Computed values

Au1 Co1 (1 1 0) surface [#123], 9.8 Å thin film / DFT (PBE) / mean nearest-neighbor separation 2.632 Å / slab thickness d between the centres of the outermost atoms 8.031 Å / closest atom–atom distance 2.545 Å
Nb1 S1 Se1 [#164], freestanding sheet, 1L / PBE+D3(BJ) / mean nearest-neighbor separation 2.510 Å / height difference Δz between the highest and lowest atoms 3.243 Å / a 3.371 Å
CoRu [Cmcm], (001) surface, 11.7 Å film / DFT (PBEsol) / mean nearest-neighbor separation 2.390 Å / slab thickness d between the centres of the outermost atoms 9.890 Å / closest atom–atom distance 2.310 Å
orthorhombic GeS [#62], freestanding sheet, number of layers: 2 / rev-vdW-DF2 / mean nearest-neighbor separation 2.436 Å / height difference Δz between the highest and lowest atoms 7.881 Å / average interlayer spacing 5.253 Å
Ga1 In1 P2 (11-20) surface [#166], 3.8 Å thin film / DFT (PBE) / mean nearest-neighbor separation 2.393 Å / slab thickness d between the centres of the outermost atoms 2.153 Å / closest atom–atom distance 2.339 Å
Ag2 Cd1 (0 1 0) surface [#71], 8.3 Å thin film / DFT (PBE) / mean nearest-neighbor separation 2.938 Å / slab thickness d between the centres of the outermost atoms 6.317 Å / closest atom–atom distance 2.927 Å
As2 Ga1 In1 (0 1 0) surface [#8], 10.4 Å thin film / DFT (PBEsol) / mean nearest-neighbor separation 2.500 Å / slab thickness d between the centres of the outermost atoms 8.960 Å / closest atom–atom distance 2.434 Å
ScAu2In, (110) film, about 7 Å thick, with Pd for the outermost Au / DFT (PBEsol) / mean nearest-neighbor separation 2.766 Å / height difference Δz between the highest and lowest atoms 4.858 Å / nearest-neighbor distance between a substituted site and the rest of the film 2.676 Å